{"formula": "Sc₄Ir₃Ag", "sg": "R3̄m", "case": "Ag_{Ir}⁰ (14-fold site), 32-atom cell, from the pure elements", "xc": "r2SCAN", "E_form [eV]": 1.70}